First-principles data

Calculations on tetragonal AuZr2 (101) (No. 139) (9.4 Å film) with GGA-PBEsol yield a surface energy per unit area of 1.97 J m-2.
Calculations on hexagonal CoMn (11-20) (No. 187) (4.9 Å film) with SevenNet-l3i5 (machine-learned potential) yield a surface energy per unit area of 2.57 J m-2.